First-principles data

| formula | case | theory | ECN of Ba | average bond length l_av of Ba [Å] | ECN of Zr | average bond length l_av of Zr [Å] | ECN of Mo | average bond length l_av of Mo [Å] |
|---|---|---|---|---|---|---|---|---|
| ZrO₂ (polar orthorhombic, No. 29) doped with Ba and Mo on 3.12% and 3.12% of the cation sites respectively | stress-free, one quasi-random Zr30BaMoO64 cell | r2SCAN+rVV10 | 7.0 | 2.496 | 6.6 | 2.144 | 5.7 | 1.950 |